{"compound": "wurtzite AlN", "space_group": "P63mc", "system": "P on Al's site, net spin 1 μB at charge +1 and 0 μB at charge 0, in a metastable form at charge +1", "method": "r²SCAN", "remark": "one charge is never the lowest (negative U); such barriers missed their lab check, and real ones can be far lower", "classical electron capture barrier at charge +1 from the configuration coordinate diagram [eV]": 0.06, "electron capture barrier from Marcus theory (initial charge state +1) [eV]": 0.08, "hole capture barrier Eb (classical, CCD, initial charge state q = 0) [eV]": 0.78, "Eb (Marcus), hole capture, q = 0 [eV]": 0.22}
{"compound": "an O vacancy holding one H in amorphous In-Ga-Zn oxide (In:Ga:Zn = 3:2:1)", "system": "mean over 3 sites with 2 In + 1 Ga + 1 Zn around the site", "method": "HSE06", "remark": "a learned potential made the glass; not checked against measurements; in r2SCAN it would probably ionise first at some sites", "minimum barrier for a single hop converting M–H to hydroxyl, q = +1 [eV]": 1.43}
{"compound": "β-Ga2O3", "space_group": "C2/m", "system": "Mg on Ga's site next to S on O's site, charge 0, spin 1/2, on the O site with 3 Ga at a mean 1.91 Å and the Ga site with 6 O at a mean 2.00 Å, about C1 symmetry, nucleus: Ga with 5 O at 1.93 to 2.08 Å and 1 S at 2.33 Å, 2.33 Å from the atom with the most spin", "method": "r2SCAN on HSE06 geometries", "remark": "this charge is never the stable one", "e²qQ/h for ⁶⁹Ga [MHz]": -6.14, "N↑ − N↓ in the atom's Voronoi cell [electrons]": -0.004}
{"compound": "bilayer of α-In2Se3-type Al2Se3 (fourfold side down) in AbBcA CbBaC stacking", "system": "sites lettered from the bottom, anions in capitals", "method": "LDA", "remark": "not checked against measurements; rough, as the gap is nearly or fully closed", "VBM energy with the top-side vacuum level set to zero [eV]": -6.626, "conduction band edge with respect to the vacuum level above the slab [eV]": -6.580}
{"compound": "the aqueous conversion of [GaI2(H2O)4]⁺ (octahedral, singlet) to [GaI2(H2O)2]⁺ (tetrahedral, singlet)", "system": "balanced by liquid water", "method": "LC-ωPBE-D3(BJ)/SMD//B3LYP-D4 with no outer waters", "remark": "not checked against measurements", "ΔG⦵ at 25 °C [kJ/mol]": -3.0}
{"compound": "polar Pca2₁ orthorhombic Hf₀.₅Zr₀.₅O₂", "system": "(101) film at -1% biaxial strain, one quasi-random Hf16Zr16O64 cell, uniform polarization reversal with the polar and spacer layers swapping roles", "method": "LDA", "remark": "the same calculation in r2SCAN+rVV10 missed its lab check; real films switch at far lower fields", "intrinsic coercive field from max. dE/dP along the path, forward switching [MV/cm]": 15.2, "intrinsic switching field from the maximum slope of the energy path, backward [MV/cm]": 16.5}
{"compound": "otherwise H-terminated Si(111)", "system": "band of the umbrella of BH3 bonded to Si (one mode per cell) at the reacting site after the step B2H6(g) → BH3* + BH3(g) (at two neighbouring top atoms (bare Si and bare Si)), 1.2 nm² cell", "method": "rev-vdW-DF2", "remark": "not checked against measurements; the product may have lower forms", "infrared intensity per cell for polarization perpendicular to the surface [km/mol]": 52}
{"compound": "o-HfO₂ (Pca2_1) anion-codoped with N (3.12% of the anion sites) and F (3.12% of the anion sites)", "system": "stress-free, Hf32O60N2F2 cell, uniform polarization reversal with the polar and spacer layers swapping roles", "method": "HSE06 on r2SCAN+rVV10 geometries", "remark": "another path to the same state is lower", "calculated band gap Eg (at the transition state) [eV]": 5.96}
{"compound": "amorphous SiO₂ with an areal fluorine density of 4.1 atoms/nm²", "system": "etch step (*O)2SiF2 + CF2(g) → (*O)SiF2-CF2-*O (CF2 inserting into the Si-O back bond; once the site has reacted with 1 HF), at a site with one Si that starts bonded to F at 1.56, F at 1.57, O at 1.60 and O at 1.60 Å, whose 1.60 Å bond breaks, 1.45 nm² cell", "method": "transition-state theory on r2SCAN+rVV10", "remark": "this method missed its lab check on barriers; one patch of a glass that a learned potential made; one site of one small amorphous model; the surface is metastable, as it has a lower form", "log10 of the reaction rate per free site in s⁻¹ from the gas phase at 1 Torr and 25 °C": -4.4, "log10 of the reaction rate per free site in s⁻¹ from the gas phase at 1 Torr and 250 °C": -2.1, "log10 of the reaction rate per free site in s⁻¹ from the gas phase at 1 Torr and 600 °C": -0.8, "log10 of the rate constant in s⁻¹ for passage from the adsorbed state through the TS at 25 °C": 1.7, "log10 of the rate constant in s⁻¹ for passage from the adsorbed state through the TS at 250 °C": 5.5, "log10 of the rate constant in s⁻¹ for passage from the adsorbed state through the TS at 600 °C": 7.4}
{"compound": "reaction Rh(EtCp)(chd)* → Rh(EtCp)* + chd* on Rh(211)", "system": "chd: 1,3-cyclohexadiene", "method": "harmonic transition-state theory on RPBE//rev-vdW-DF2", "remark": "an adsorbate's ring lies on the surface, and has nearly left its metal; DFT didn't follow the whole path", "log10 of the forward rate constant in s⁻¹ at 200 °C": 13.0, "log10 of the forward rate constant in s⁻¹ at 300 °C": 13.1, "log10 of the forward rate constant in s⁻¹ at 400 °C": 13.1, "300 °C reverse rate constant per site at unit coverages, log10(k/s⁻¹)": -5.7}
{"compound": "In_Hf near the a-HfO₂/a-InGa₃Zn₂O₈ interface", "system": "0.6 Å into the amorphous HfO2 from interface 2, at a site bonded to 6 O", "method": "HSE06", "remark": "one site in one model; includes a wider rearrangement of the stack; involves a charge at which the stack's own anions bond to each other; not converged with the cell's size; this method missed its lab check", "(+1/-1) charge transition level above the VBM of amorphous InGa₃Zn₂O₈ [eV]": 1.61, "trap depth below the conduction band of amorphous InGa₃Zn₂O₈, +1/-1 transition [eV]": 1.25, "(+1/-1) charge transition level above the VBM of amorphous HfO₂ [eV]": 1.54, "trap depth below the conduction band of amorphous HfO₂, +1/-1 transition [eV]": 4.02}
{"compound": "Co (cobalt metal)", "space_group": "Fm-3m, cubic", "system": "(11 -1 1)-oriented surface, unreconstructed, vicinal to (100)", "method": "RPBE on rescaled PBEsol geometries", "remark": "not checked against measurements", "work function Φ [eV]": 4.31}
{"compound": "monoclinic hafnium(IV) oxide", "space_group": "P2₁/c, monoclinic", "system": "Ti_Hf–In_Hf complex, charge 0, spin 1/2, about C1 symmetry, nucleus: O with 1 Ti at 1.89 Å and 2 Hf at 2.15 to 2.19 Å, 2.59 Å from the atom with the most spin", "method": "HSE06", "remark": "a lower, rearranged state exists", "¹⁷O hyperfine coupling (Axx + Ayy + Azz)/3 [MHz]": -15.1, "axial component of the ¹⁷O hyperfine tensor, (A∥ − A_iso)/2 [MHz]": -12.9, "¹⁷O CQ [MHz]": -2.05, "asymmetry parameter of the electric-field-gradient (EFG) tensor": 0.74, "N↑ − N↓ in the atom's Voronoi cell [electrons]": 0.077, "net s-electron spin within the atom's projector augmented-wave sphere [electrons]": 0.002}
{"compound": "amorphous Ga-Zn oxide (Ga:Zn = 1:2)", "system": "Zn atom (bonded to 4 O; 3.72 Å from the defect) at an O vacancy with one H 2.8 Å away (charge -1; as H on metal; the missing O was bonded to 3 Ga; the metals nearest to the vacant site are Ga at 1.5 Å, Ga at 1.6 Å, Ga at 2.5 Å, Zn at 3.3 Å and Zn at 3.7 Å)", "method": "r²SCAN", "remark": "not checked against measurements; a learned potential made the glass; metals trap two of the electrons, and in HSE06 such forms are almost never as stable as charge +1; without the cell's charged background, about 0.2 eV higher per unit of positive charge; with the core hole its sign may differ", "initial-state Zn 1s binding energy relative to the average for zinc in the defect-free film [eV]": -0.29, "initial-state chemical shift of the Zn 1s XPS binding energy from the same atom's defect-free value [eV]": -0.28}
{"compound": "rutile (titanium(IV) oxide)", "system": "Ir_Ti, charge +2, spin 3/2, about D2h symmetry, nucleus: Ti with 6 O at 1.93 to 2.06 Å, 3.63 Å from the atom with the most spin, mean of 4 alike", "method": "DD-PBE0 on HSE06 geometries", "remark": "not checked against measurements", "⁴⁷Ti QCC [MHz]": -21.6}
{"compound": "reaction Cu(acac)* → Cu(CH3C(O)CHC(CH2)O)* + H* on Al/Cu-terminated θ-CuAl2(101)", "system": "acac: acetylacetonate", "method": "rev-vdW-DF2", "r(C···H) of the scissile bond in the transition structure [Å]": 1.70, "absolute value of the transition-state imaginary frequency, frozen slab [cm⁻¹]": 1073, "transition-state net Bader charge of the adsorbate [e]": -2.66, "zero-point energy correction to the forward activation energy [eV]": -0.19}